At the r2SCAN+rVV10 level, NaLa2TaO6 in P21/c shows a computed band gap of 4.5 eV.
According to r2SCAN, Cu$_3$Th in Pmmn has an incompressibility of 98 GPa.
According to r2SCAN+rVV10, GaAgSeS in Cc has an average volume per atom of 23 A^3/atom.
According to r2SCAN+rVV10, a neutral Al vacancy in Rb6AlSb3 in P21/m (Al-rich) has an energy of formation of 1.9 eV.